## Zn₃In₂Se₆ (P3m1, trigonal)
r2SCAN+rVV10 results
average atomic basin volume of zinc from Bader analysis: 14.7 Å3
average atomic basin volume of indium from Bader analysis: 18.9 Å3
average atomic basin volume of selenium from Bader analysis: 31.4 Å3

## Ce₆CrSi₂S₁₄ (P1, triclinic)
r2SCAN results
convex hull distance ΔE_hull: 0.0 meV/atom
crystal binding energy relative to isolated atoms: 5.30 eV/atom
volumetric mass density: 4.42 g/cc

## Ni5GaTe2 (I4/mmm)
r2SCAN+rVV10 results
intensity reflection coefficient at 450 nm: 59 %
intensity reflection coefficient at 550 nm: 63 %
intensity reflection coefficient at 633 nm: 62 %
intensity reflection coefficient at 650 nm: 62 %

## Cs₄PdP₂Se₈ (P2₁/c, monoclinic)
r2SCAN+rVV10 shifted to the HSE06 gap results
long-wavelength index of refraction: 2.20
optical dielectric constant: 4.83
refractive index at a wavelength of 589 nm: 2.36
long-wavelength Δn: 0.196
Δn at 589 nm: 0.262
optical absorption edge at 1 μm⁻¹ (direct transitions only): 2.47 eV

## Np₃O₇F (Cmmm, orthorhombic)
r2SCAN+U results
nearest-neighbour Np–O distance: 2.05 Å
nearest-neighbour Np–F distance: 2.32 Å

## Ca2ZnSnF8 (P2/m)
r2SCAN results
enthalpy of formation: -3.27 eV/atom

## In2Cr2TiS6 (C2/m)
r2SCAN results
V_zz(In): -4.10 ×10²¹ V/m²
EFG asymmetry (In): 0.05
magnitude of the In quadrupole coupling constant: 76.6 MHz
frequency of the uppermost In NQR line: 12.8 MHz
V_zz(Cr): -0.70 ×10²¹ V/m²
EFG asymmetry (Cr): 0.71

## spinel CdGa2O4 (Fd-3m)
r2SCAN results
n(Cd 4d) per atom summed over filled states: 9.9
VBM-referenced center of mass of the occupied Cd 4d partial DOS: -5.92 eV
n(Ga 4s) per atom summed over filled states: 0.5
VBM-referenced center of mass of the occupied Ga 4s partial DOS: -5.19 eV
n(Ga 4p) per atom summed over filled states: 0.7
VBM-referenced center of mass of the occupied Ga 4p partial DOS: -3.08 eV

## Ba₃Lu₂O₅Se (P4/mmm, tetragonal)
r2SCAN results
ratio of bulk to shear moduli (K/G): 2.15
longitudinal wave velocity: 4.25 km s⁻¹
transverse elastic wave velocity v_t: 2.28 km s⁻¹
average speed of sound: 2.54 km s⁻¹
Θ_D: 281 K
glass limit of κ_lat: 0.67 W/m·K

## LaCuAl₄ (Cmcm, orthorhombic)
r2SCAN results
La-5d N(E_F) per eV per La atom: 0.42
La-4f N(E_F) per eV per La atom: 0.11
Cu-3d N(E_F) per eV per Cu atom: 0.061
Al-3p N(E_F) per eV per Al atom: 0.20

## CaAu₂GaAl (P4/nmm, tetragonal)
r2SCAN results
CIE 1976 lightness: 89
color coordinate a*: 0.00
CIE 1976 b* coordinate: 4
C*: 4

## L12 LiAu₃
r2SCAN results
C11: 134 GPa
C12: 104 GPa
C44: 31.6 GPa